## Y2AgAl (space group Pmma)
r2SCAN results
Y-4d N(EF) per eV per Y atom: 0.74
Ag-4d N(EF) per eV per Ag atom: 0.056
Al-3p N(EF) per eV per Al atom: 0.31

## Mg3Rh4Ge (space group P4/mmm)
r2SCAN results
Rh-4d N(EF) per eV per Rh atom: 0.40
Ge-4s N(EF) per eV per Ge atom: 0.035
Ge-4p N(EF) per eV per Ge atom: 0.21

## BaZnGa (space group P-6m2)
r2SCAN results
Ba-5d N(EF) per eV per Ba atom: 0.64
Zn-3d N(EF) per eV per Zn atom: 0.016
Ga-4s N(EF) per eV per Ga atom: 0.029
Ga-4p N(EF) per eV per Ga atom: 1.19

## LiMgPd2In2 (space group P-3m1)
r2SCAN results
Pd-4d N(EF) per eV per Pd atom: 0.17
In-5s N(EF) per eV per In atom: 0.051
In-5p N(EF) per eV per In atom: 0.38

## Ti4Mo2Ga3C3 (space group C2/c)
r2SCAN results
Ti-3d N(EF) per eV per Ti atom: 0.51
Mo-4d N(EF) per eV per Mo atom: 0.58
Ga-4s N(EF) per eV per Ga atom: 0.009
Ga-4p N(EF) per eV per Ga atom: 0.12
C-2p N(EF) per eV per C atom: 0.056

## Ti3Ni2Cu3 (space group P-62m)
r2SCAN results
Ti-3d N(EF) per eV per Ti atom: 0.86
Ni-3d N(EF) per eV per Ni atom: 0.22
Cu-3d N(EF) per eV per Cu atom: 0.091

## La5SeS4 (space group Immm)
r2SCAN+rVV10 results
La-5d N(EF) per eV per La atom: 0.82
La-4f N(EF) per eV per La atom: 0.21
Se-4p N(EF) per eV per Se atom: 0.068
S-3p N(EF) per eV per S atom: 0.065

## GdCu2Zn3 (space group P6/mmm)
r2SCAN results
Gd-5d N(EF) per eV per Gd atom: 1.12
Gd-4f N(EF) per eV per Gd atom: 0.045
Cu-3d N(EF) per eV per Cu atom: 0.098
Zn-3d N(EF) per eV per Zn atom: 0.010

## ZrAuZn4 (space group P6/mmm)
r2SCAN results
Zr-4d N(EF) per eV per Zr atom: 1.32
Au-5d N(EF) per eV per Au atom: 0.11
Zn-3d N(EF) per eV per Zn atom: 0.010

## Au11Bi3 (space group Immm)
r2SCAN results
Au-5d N(EF) per eV per Au atom: 0.072
Bi-6s N(EF) per eV per Bi atom: 0.012
Bi-6p N(EF) per eV per Bi atom: 0.46

## Co2GeP (space group P2_1/c)
r2SCAN results
Co-3d N(EF) per eV per Co atom: 0.24
Ge-4s N(EF) per eV per Ge atom: 0.016
Ge-4p N(EF) per eV per Ge atom: 0.062
P-3p N(EF) per eV per P atom: 0.087

## Ba3Ni7Al2 (space group R-3m)
r2SCAN results
Ba-5d N(EF) per eV per Ba atom: 0.37
Ni-3d N(EF) per eV per Ni atom: 0.56
Al-3p N(EF) per eV per Al atom: 0.33

## Zr6Ir5Pd (space group P2/m)
r2SCAN results
Zr-4d N(EF) per eV per Zr atom: 0.70
Ir-5d N(EF) per eV per Ir atom: 0.43
Pd-4d N(EF) per eV per Pd atom: 0.31

## ScZrFe2Ge2C (space group Cm)
r2SCAN results
Sc-3d N(EF) per eV per Sc atom: 0.47
Zr-4d N(EF) per eV per Zr atom: 0.58
Fe-3d N(EF) per eV per Fe atom: 0.42
Ge-4s N(EF) per eV per Ge atom: 0.008
Ge-4p N(EF) per eV per Ge atom: 0.12
C-2p N(EF) per eV per C atom: 0.12

## FePt2O6 (space group P-31m)
r2SCAN results
Fe-3d N(EF) per eV per Fe atom: 0.15
Pt-5d N(EF) per eV per Pt atom: 0.62
O-2p N(EF) per eV per O atom: 0.39

## Zr3Ru2RhGa3 (space group P-62m)
r2SCAN results
Zr-4d N(EF) per eV per Zr atom: 0.71
Ru-4d N(EF) per eV per Ru atom: 0.61
Rh-4d N(EF) per eV per Rh atom: 0.68
Ga-4s N(EF) per eV per Ga atom: 0.028
Ga-4p N(EF) per eV per Ga atom: 0.49